hBN containing the substitutional defects C_B at (0,0), C_N at (1,1), O_N at (2,0) and Be_B at (2,1); ΔSCF with r²SCAN; triplet above the ground state: 1.16 eV